First-principles data

vdW-DF-cx predicts that BN in F-43m (remark: doubtful: it includes the strain energy of another functional's geometry) has an energy per atom referenced to the P63/mmc structure of -44.12 meV/atom.
PET-OMat-S (machine-learned potential) predicts that NaS in Pm-3m, cubic has an energy per atom referenced to the P63/mmc structure of 387.3 meV/atom.
GGA-PBEsol predicts that TiP in Fm-3m, cubic (initial structure: C2/m) (remark: doubtful) has an energy per atom referenced to the P63/mmc structure of -43.53 meV/atom.
RPBE gives NiSb in F-43m, cubic (remark: doubtful: it includes the strain energy of another functional's geometry) an energy per atom referenced to the P63/mmc structure of 420.2 meV/atom.
CHGNet 0.3.0 (machine-learned potential) predicts that C in R-3m (started as R-3m (form 1)) (remark: doubtful: it includes the strain energy of another functional's geometry) has an energy per atom referenced to the P63/mmc structure of -5.74 meV/atom.
MACE-MPA-0 (machine-learned potential) predicts that β-CuSe has an energy per atom referenced to the P63/mmc structure of -11.03 meV/atom.
GFN1-xTB (tight binding) predicts that gamma-CuBr (initial structure: I-4m2) has an energy per atom referenced to the P63/mmc structure of -133.6 meV/atom.
r²SCAN predicts that fluorite-type SiO2 in Fm-3m (remark: doubtful: it includes the strain energy of another functional's geometry) has an energy per atom referenced to the P63/mmc structure of 1297 meV/atom.
WC predicts that FeAs in Fm-3m, cubic (remark: not the ground state; doubtful: it includes the strain energy of another functional's geometry) has an energy per atom referenced to the P63/mmc structure of 373.5 meV/atom.
MACE-MPA-0 (machine-learned potential) gives Sn in Fm-3m an energy per atom referenced to the P63/mmc structure of 64.69 meV/atom.
MACE-MPA-0 (machine-learned potential) predicts that Na2O in Pnma, orthorhombic has an energy per atom referenced to the P63/mmc structure of -97.49 meV/atom.
DFT-LDA predicts that TiGe in P6_3/mmc, hexagonal (initialized in the NiAs-type phase) has an energy per atom referenced to the P63/mmc structure of -303.4 meV/atom.
LDA (VWN) predicts that Mn3Ge in Pm-3m, cubic (remark: doubtful: it includes the strain energy of another functional's geometry) has an energy per atom referenced to the P63/mmc structure of 35.54 meV/atom.
DFT-LDA gives WO2 in R3m, rhombohedral an energy per atom referenced to the P63/mmc structure of -0.07 meV/atom.
RPBE gives SrO in P6_3/mmc, hexagonal (initially wurtzite) an energy per atom referenced to the P63/mmc structure of -68.95 meV/atom.
SCAN gives TiSb in F-43m, cubic (remark: doubtful: it includes the strain energy of another functional's geometry) an energy per atom referenced to the P63/mmc structure of 767.5 meV/atom.
LDA (VWN) gives GaS in P63/mmc (started as NiAs type) (remark: doubtful: it includes the strain energy of another functional's geometry) an energy per atom referenced to the P63/mmc structure of 235.0 meV/atom.
DFT-LDA gives BP in Fmm2 an energy per atom referenced to the P63/mmc structure of 10.27 meV/atom.
GGA-PBE gives InS in P6_3/mmc, hexagonal (initialized in the NiAs-type phase) (remark: doubtful: it includes the strain energy of another functional's geometry) an energy per atom referenced to the P63/mmc structure of 153.6 meV/atom.
PBE+D3(BJ) gives NaCl-type InTe (remark: doubtful) an energy per atom referenced to the P63/mmc structure of -32.70 meV/atom.
DFT-LDA predicts that GaV3 in Cmmm, orthorhombic (remark: doubtful: it includes the strain energy of another functional's geometry) has an energy per atom referenced to the P63/mmc structure of 6.31 meV/atom.
GGA-PBEsol predicts that BaTiO3 in Amm2 has an energy per atom referenced to the P63/mmc structure of -13.27 meV/atom.
r²SCAN predicts that FeSe in P6_3mc, hexagonal (remark: not the ground state; doubtful: it includes the strain energy of another functional's geometry) has an energy per atom referenced to the P63/mmc structure of -52.02 meV/atom.
DFT-LDA predicts that NbN in P6_3mc, hexagonal (remark: doubtful: it includes the strain energy of another functional's geometry) has an energy per atom referenced to the P63/mmc structure of 476.2 meV/atom.